First-principles data

We ran DFT-PBE on a sheet of TaWSe4 (on the lattice of TaWS4) and found that its work function Φ is 5.27 eV.